FeCoPtAu5 (space group Pmm2)
functional: PET-OMat-S (machine-learned potential)
incompressibility: 148 GPa

Nb-Ru-Al compound NbRu4Al3 (space group P4/mmm)
functional: DFT-r2SCAN
incompressibility: 233 GPa

Cr-Rh compound CrRh2 (space group I4/mmm)
functional: HSE12s
incompressibility: 280 GPa

AgZn2GaS4 (space group Ama2)
functional: MACE-MPA-0 (machine-learned potential)
incompressibility: 62 GPa